First-principles data

When zeta-Mn2N is calculated with r2SCAN, the volume is 11 Å³ per atom.